DFT results

Calculations on trigonal SnV₂S₅Te [P3m1, trigonal] (biaxially strained by +1.5% in the (0001) plane, cell otherwise fixed) with vdW-DF2 yield an electronic DOS in a window of about ±0.2 eV centered on the Fermi energy of 0.332 states/eV per atom, a spin polarization around the Fermi energy of 46.36 %, a max. atomic spin moment m_s of 1.227 Bohr magnetons, a strain energy per atom of 4.467 meV/atom and a mean in-plane stress (negative in compression) of 2.124 GPa.
With GGA-PBEsol, we obtain for Rh2MnIn [P4/mmm] an electronic DOS in a window of about ±0.2 eV centered on the Fermi energy of 0.635 states/eV per atom, an average Fermi velocity of 2.392 10⁵ m/s, a spin polarization around the Fermi energy of 71.51 %, a Hill-averaged shear modulus G_H of 82.04 GPa, a VRH Young's modulus of 214.7 GPa and an elastic stiffness coefficient c11 of 261.4 GPa.
Calculations on tetragonal Nb₅Ni₂ [I4/mmm, tetragonal] with DFT-LDA yield an electronic DOS in a window of about ±0.2 eV centered on the Fermi energy of 1.043 states/eV per atom.
Calculations on tetragonal FeCoNi₂ [I4/mmm, tetragonal] (+2.4% isotropic strain within the (001) plane) with GGA-PBEsol yield an electronic DOS in a window of about ±0.2 eV centered on the Fermi energy of 0.788 states/eV per atom, an average Fermi velocity of 3.010 10⁵ m/s, a spin polarization around the Fermi energy of -61.69 %, a max. atomic spin moment m_s of 2.744 Bohr magnetons, a strain energy per atom of 11.46 meV/atom and a mean in-plane stress (negative in compression) of 7.050 GPa.
With AM05, we obtain for monoclinic InGa₃N₃Sb [Cm, monoclinic] (+1.2% isotropic strain within the (001) plane) (remark: doubtful) an electronic DOS in a window of about ±0.2 eV centered on the Fermi energy of 0.153 states/eV per atom and a strain energy per atom of 1.344 meV/atom.
With rVV10, we obtain for MnGeTe4 [C2/m] an electronic DOS in a window of about ±0.2 eV centered on the Fermi energy of 0.623 states/eV per atom, a spin polarization around the Fermi energy of 5.00 %, a Hill-averaged shear modulus G_H of 13.02 GPa, a VRH Young's modulus of 35.33 GPa, a max. atomic spin moment m_s of 2.892 Bohr magnetons and a Poisson's ratio (Hill) of 0.357.
Calculations on orthorhombic CrIrTe [Cmcm, orthorhombic] with SCAN+rVV10 yield an electronic DOS in a window of about ±0.2 eV centered on the Fermi energy of 0.335 states/eV per atom.
With HSE06+D3(BJ), we obtain for PdNb2S6 [C2/m] (-1% uniaxial strain along [010]) an electronic DOS in a window of about ±0.2 eV centered on the Fermi energy of 0.087 states/eV per atom.